DFT results

Calculations on N_O in a-InGaZnO4 (at an O site originally bonded to Zn at 1.91 Å, In at 2.16 Å, In at 2.16 Å, In at 2.29 Å, Fermi level at the conduction band minimum, against ½N2 and ½O2) with HISS (remark: a learned potential made the glass; not checked against measurements, and a related check on crystals missed; a single hole may be bound too weakly; one site in one model) yield a formation energy (charge 0) of 5.01 eV.
With RPBE//rev-vdW-DF2, we obtain for N(CH3)3 transfer from adsorbed AlH2(N(CH3)3) to the Cu(111) surface (leaving adsorbed AlH2) (remark: this method puts whole depositions too far uphill) a reaction energy (each species adsorbed separately) of 0.66 eV.
Calculations on the reaction AlH2(Me-amd)* → AlH(Me-amd)* + H* on Al/Sc-terminated Al3Sc(111) (Me-amd: N,N'-dimethylacetamidinate) with rev-vdW-DF2 (remark: this method puts whole depositions too far uphill) yield a reaction energy (each species adsorbed separately) of -0.71 eV.
Calculations on the ligand exchange [TaO(OH)3(H2O)2] + C10H16N2O8 → [Ta(C10H12N2O8)(OH)(H2O)] + 4 H2O in water (ligand, in any protonation state: ethylenediaminetetraacetate) with PBE0-D3(BJ)/SMD//B3LYP-D4 with no outer waters (remark: not checked against measurements, and ωB97M-V/SMD's mean absolute error on binding constants is 8.1 log units) yield a log10 of the equilibrium constant at 25 °C of 19.8.
Calculations on a w-Al0.67Sc0.33N(0001) capacitor (Al(111) electrodes, shorted, V = 0) (8 cation planes thick, ordered alloy with zigzag chains of the rarer cation, fcc Al strained to fit the film, abrupt single-domain model, with 1 N removed and 1 O added for each outermost cation at its top interface, polarized away from the top interface) with r²SCAN+rVV10 (remark: the same calculation in HSE06 missed its lab check) yield an electron barrier (interface that the polarization points away from) of 0.62 eV, an electron barrier (interface that the polarization points toward) of 1.15 eV, a hole barrier (interface that the polarization points away from) of 2.78 eV and a hole barrier (interface that the polarization points toward) of 2.26 eV.
Calculations on a C atom (in C4H4S; bonded to H and 2 C, and to Rh of the surface; one of 2 alike) of reacted thiophene (rearranged) on uncovered (111) face of rhodium (coverage 1.01 per nm²) with PBEsol ΔSCF on r²SCAN+rVV10 geometries (remark: its lab check passed, but had no case like this; other products may be lower) yield a core-level C 1s binding energy (from the Fermi level, calibrated to one measured line) of 284.21 eV.
With ωB97M-V/C-PCM//B3LYP-D4, we obtain for OH⁻-induced Si–N bond scission at the SiF2-NH unit of the silicon nitride model ring SiF2NH(SiH2NH)2 in water (3 further explicit waters, etchant at 1 mol/L, associative path) (remark: this method missed its lab check; in ωB97M-V/SMD it lies below a neighboring minimum, so is no barrier from that side) a Gibbs energy of the third transition state relative to the separated reactants (Si-N breaks and H transfer, 25 °C) of 3.2 kJ/mol.
With r²SCAN+rVV10, we obtain for Hf0.5Zr0.5O2 (Pca2₁) doped with Ge at 6.25% of the cation sublattice ((001) film at +2% biaxial strain, one quasi-random Hf15Zr15Ge2O64 cell, uniform polarization reversal with the polar and spacer layers swapping roles) a volume per cation site (at the transition state) of 34.51 Å³ and a calculated band gap (at the transition state) of 4.5 eV.